Computed values

## Ca2Pt2Cd (Immm)
RPBE results
remark: not checked against measurements
total EPC strength λ: 0.228
transport e-ph coupling strength in the a direction, λ$_{tr}$,a: 0.235
λ$_{tr}$ (∥ b): 0.223
transport electron-phonon coupling constant λ$_{tr}$ along c: 0.202
logarithmic average phonon frequency ω$_{log}$: 10.1 meV